First-principles data

Formula; Space group; System; experiment; Functional; Remark; Result
Ni5Si; P-62m; Ag at the Ni position (AgNi) (next to 9 Ni and 3 Si), site fraction 1/30; -; GGA-PBEsol; -; "cell length a 4.270 Å; lattice constant c 4.005 Å; average distance from the dopant site to its 12 nearest neighbors 2.529 Å; lattice volume change on a per-atom basis 1.873 %"
chalcopyrite AgAlSe2; I-42d; -; a = 5.968, c = 10.77 Å (chalcopyrite, 298 K); r²SCAN; -; "cell length a 6.004 Å; lattice constant c 10.93 Å"
Cu2CdSnSTe3; Cm; Bi at the Te position (BiTe) (site 2 of 2), site fraction 1/12; -; r²SCAN; -; "cell length a 8.540 Å; b lattice parameter 8.644 Å; lattice constant c 7.364 Å; average distance from the dopant site to its 4 nearest neighbors 2.747 Å; lattice volume change on a per-atom basis 0.444 %"
In2AlPAs2; P-3m1; -; -; r²SCAN; -; "cell length a 3.870 Å; lattice constant c 9.549 Å"
TiCoSi; P-62m; Mg at the Ti position (MgTi), x_Mg = 11.1%; -; r²SCAN; -; "cell length a 5.986 Å; lattice constant c 3.710 Å; average distance from the dopant site to its 15 nearest neighbors 2.823 Å; lattice volume change on a per-atom basis 0.549 %"
Ag5PO4Se; P4/nmm; Sn at the P position (SnP), site fraction 1/4; -; r²SCAN; -; "cell length a 6.958 Å; lattice constant c 7.275 Å; average distance from the dopant site to its 4 nearest neighbors 1.956 Å; lattice volume change on a per-atom basis 2.324 %"
FeRhS4; P21/c; -; -; GGA-PBEsol; -; "cell length a 5.485 Å; b lattice parameter 5.482 Å; lattice constant c 5.479 Å; density 5.784 g/cm^3; average nearest-neighbor distance 2.231 Å; β (conventional cell) 90.22 degrees"
Sn2TeS6; P-31m; N substituting for S, 1 in 18; -; r²SCAN+D3(BJ); -; "cell length a 6.359 Å; lattice constant c 5.910 Å; average distance from the dopant site to its 3 nearest neighbors 2.109 Å; lattice volume change on a per-atom basis -2.961 %"
Cr3Ni; Pm-3n; Pt at the Ni position (PtNi), site fraction 1/8; -; r²SCAN; -; "cell length a 4.483 Å; average distance from the dopant site to its 12 nearest neighbors 2.578 Å; lattice volume change on a per-atom basis 1.635 %"
TaMoIr2Co4; Amm2; -; -; r²SCAN; -; "cell length a 4.230 Å; b lattice parameter 5.327 Å; lattice constant c 9.128 Å"
L12 FePt3; Pm-3m; Sc substituting for Fe, 1 in 8; -; r²SCAN; not the ground state; "cell length a 3.902 Å; average distance from the dopant site to its 12 nearest neighbors 2.796 Å; lattice volume change on a per-atom basis 0.915 %"
ZrTi2C3; I4/mmm; N at the C position (NC) (next to 2 Ti and 4 Zr), site fraction 1/15; -; r²SCAN; -; "cell length a 3.166 Å; lattice constant c 13.37 Å; average distance from the dopant site to its 6 nearest neighbors 2.255 Å; lattice volume change on a per-atom basis -0.462 %"
BaMnAs2O8; C2/m; -; -; HSE; not the ground state; "cell length a 8.185 Å; b lattice parameter 5.324 Å; lattice constant c 7.790 Å"
Sr2Au3Zn4Al; C222; Ga substituting for Zn (site 2 of 3), 1 in 12; -; r²SCAN; doubtful: two programs disagree under PBEsol; "cell length a 6.191 Å; b lattice parameter 6.071 Å; lattice constant c 11.13 Å; average distance from the dopant site to its 4 nearest neighbors 2.609 Å"
Mg2RhBiO6; R3; Co at the Rh position (CoRh), site fraction 1/4; -; r²SCAN; -; "cell length a 5.239 Å; lattice constant c 14.01 Å; average distance from the dopant site to its 6 nearest neighbors 1.954 Å; lattice volume change on a per-atom basis -1.425 %"
BaPdZnSb2; Cmme; Pb at the Sb position (PbSb) (4-fold site), site fraction 1/12; -; r²SCAN; -; "cell length a 6.795 Å; b lattice parameter 6.782 Å; lattice constant c 11.02 Å; average distance from the dopant site to its 4 nearest neighbors 2.827 Å; lattice volume change on a per-atom basis 0.331 %"
CuAu-ordered copper indium sulfide; P-4m2; Se at the In position (SeIn), site fraction 1/8; -; r²SCAN; -; "cell length a 3.932 Å; lattice constant c 5.518 Å; average distance from the dopant site to its 4 nearest neighbors 2.657 Å; lattice volume change on a per-atom basis 0.504 %"
MnFe2Co3Ni6; P2/m; -; -; GGA-PBEsol; -; "cell length a 4.937 Å; b lattice parameter 3.477 Å; lattice constant c 7.787 Å"
Ruddlesden–Popper Sr3Ti2O7; -; In at the Sr position (InSr) (12-fold site), site fraction 1/6; -; r²SCAN; -; "cell length a 3.925 Å; lattice constant c 20.40 Å; average distance from the dopant site to its 12 nearest neighbors 2.810 Å; lattice volume change on a per-atom basis 0.914 %"
Sr2MgAu4Ge3; P-4m2; Ag at the Au position (AgAu) (site 1 of 3), site fraction 1/16; -; r²SCAN; -; "cell length a 4.461 Å; lattice constant c 10.93 Å; average distance from the dopant site to its 4 nearest neighbors 2.693 Å; lattice volume change on a per-atom basis 0.055 %"
Pd2Ag5; C2/m; -; -; r²SCAN; -; "cell length a 9.020 Å; b lattice parameter 4.056 Å; lattice constant c 6.380 Å"
RbSO2H; C2/m; Ba at the Rb position (BaRb) (5-fold site), site fraction 1/8; -; HSE; -; "cell length a 10.28 Å; b lattice parameter 5.880 Å; lattice constant c 12.52 Å; lattice volume change on a per-atom basis -0.050 %"
kesterite copper zinc tin sulfide; -; Te at the S position (TeS), site fraction 1/16; -; r²SCAN; -; "cell length a 5.462 Å; lattice constant c 10.90 Å; average distance from the dopant site to its 4 nearest neighbors 2.595 Å; lattice volume change on a per-atom basis 2.489 %"
Sn3Ge2Si2; P1; -; -; GGA-PBEsol; -; "cell length a 4.218 Å; b lattice parameter 9.420 Å; lattice constant c 10.34 Å"